When Cs2LiInF6 in Fm-3m is calculated with PBE, the density is 4.781 g/cc, the mean nearest-neighbour (NN) spacing is 2.349 Å, the unit-cell parameter a is 8.866 Å and the average nearest-neighbor distance at the 6-coordinate Li site is 2.301 Å.
We ran PBE on HfTaO4 in P21/c and found that its density is 9.459 g/cc, its mean nearest-neighbour (NN) spacing is 2.052 Å, its unit-cell parameter a is 5.783 Å, its lattice parameter b is 4.850 Å, its unit-cell edge length c is 5.834 Å and its cell angle beta (conventional cell) is 114.7 degrees.